DFT results

| compound | symmetry | functional | cell volume per atom [Å³ per atom] |
|---|---|---|---|
| FrLiCm₂O₄ | Cmcm | r²SCAN | 16.8 |
| PaOI3 | C2/m | r2SCAN+rVV10 | 34.8 |
| Cs2Li2RhO4 | Immm | r²SCAN | 16.1 |
| KNaCeF₆ | P3̄ | r²SCAN | 14.3 |
| Ca2CrWO6 | P-1 | r2SCAN+U | 11.4 |
| SrHgPaBr₆ | P3̄1c | r2SCAN+rVV10 | 40.4 |
| Ag₂BiF₅ | Pnma | r²SCAN | 14.3 |
| KGeAs | P6₃mc | r2SCAN+rVV10 | 26.8 |